Calculated properties

trigonal O6PbPtSb in P312
functional: DFT (r2SCAN)
atomic volume: 13.4 Å3/atom

monoclinic vanadium pentasulfide in C2/c, with the lattice vectors of Ta2S5
functional: DFT (PBEsol)
calculated electronic band gap: 0.00 eV

AlInO2Cl2 in Pmm2
functional: PBEsol+D3(BJ)
remark: doubtful: the cell and its end members may not have kept one structure
ΔE_mix vs. Pmmn InOCl and Pmmn AlOCl: 79.52 meV/atom

Co2WSi6 in C222
functional: TPSS
average DOS within approximately ±0.2 eV of the Fermi level: 0.736 states/eV per atom

monoclinic Pb4SSr2Te5 in C2/m
functional: DFT (PBEsol)
frequency of the lowest Γ-point optical mode (negative values denote imaginary frequencies): 29.41 1/cm

orthorhombic Br2Cl3Cs2IS in Fmm2
functional: DFT (PBEsol)
heat of formation: -1.05 eV atom⁻¹

Hf2NbN2 in R-3m
functional: DFT (r2SCAN)
heat of formation: -1.29 eV atom⁻¹

monoclinic Hg2Li2SeTe in C2/m
functional: DFT (r2SCAN)
calculated lowest direct bandgap: 1.257 eV

tetragonal Hf4PtZn in P4/mmm
functional: PET-MAD-S 1.6 (machine-learned potential)
elastic constant C44: 79.35 GPa
VRH Poisson's ratio: 0.332
vL (polycrystal): 3.601 km s⁻¹
shear sound speed (polycrystalline): 1.806 km s⁻¹
ΘD (elastic): 224.5 K

In4AlSb5 in Imm2
functional: DFT (r2SCAN)
average electron effective mass: 0.03 m0

monoclinic AlNi3SrZn in P2/m
functional: BLYP
heat of formation: -0.39 eV atom⁻¹

AgAlS2 in Pna21, at 6 GPa
functional: mTASK
calculated electronic band gap: 4.23 eV
lab value: AgAlS2 (chalcopyrite, I-42d) at ambient pressure: band gap 3.13 eV